Simulation summary

compound & system & functional & remark & lowest-formation-energy charge state across the whole amorphous InGaZn4O7 band gap [e] \\
\hline
interstitial H near the interface of amorphous Al2O3 on amorphous InGaZn4O7 & 1.5 Å into the amorphous Al2O3 from interface 2, bonded to 1 O at charge +1, bonded to 2 In at charge -1 & HSE & one site in one model; shallow levels aren't counted & 1 \\